{"formula": "GaZn3Ni4Mn4Nb4", "sg": "P-43m", "xc": "MACE-MPA-0 (machine-learned potential)", "Hill shear modulus [GPa]": 47.15, "E_VRH [GPa]": 128.2, "second-order elastic constant C11 [GPa]": 175.0, "second-order elastic constant C12 [GPa]": 140.9, "second-order elastic constant C44 [GPa]": 90.39, "Poisson's ratio νH in the Hill approximation": 0.360}
{"formula": "Fe3TiHfP2", "sg": "R3m", "xc": "MACE-MPA-0 (machine-learned potential)", "Hill shear modulus [GPa]": 84.22, "E_VRH [GPa]": 223.6, "second-order elastic constant C11 [GPa]": 367.2, "second-order elastic constant C12 [GPa]": 192.0, "second-order elastic constant C13 [GPa]": 159.4, "second-order elastic constant C33 [GPa]": 247.4}
{"formula": "Ca2Cs4Cl4IBr3", "sg": "Amm2", "case": "uniaxial strain ∥ [010]: +1%", "xc": "r2SCAN", "electron effective mass m* [mₑ]": 0.38}
{"formula": "Al2Fe6O", "sg": "Fm-3m", "xc": "PET-OMat-S (machine-learned potential)", "remark": "doubtful: the cell is unstable against strain in DFT", "incompressibility [GPa]": 66}
{"formula": "Pt12CuMnTa2", "sg": "I4/mmm", "case": "biaxial ε∥ = -0.5%, (001) plane", "xc": "r2SCAN", "DOS near EF (about ±0.4 eV) [states/eV per atom]": 0.573, "spin polarization near the Fermi level [%]": 6.03, "maximum atom-resolved spin moment [μ_B]": 4.142}
{"formula": "InGaB2N4", "sg": "P3m1", "xc": "TASK", "electron effective mass m* [mₑ]": 0.39}
{"formula": "Sn2Mn2MgO5", "sg": "Cm", "xc": "LDA", "remark": "not the ground state", "net spin moment [μB per atom]": 0.97}
{"formula": "Sn3HfO8", "sg": "Cmmm", "case": "-2.25% biaxial strain in (100), no Poisson relaxation", "xc": "PBE0@PBE", "computed VBM–CBM gap [eV]": 4.90}